{"formula": "Cu₂AlTeSe₂", "sg": "Cmc2₁", "case": "(100) slab, 11.8-Å-thick slab", "xc": "HISS", "electron work function [eV]": 6.18}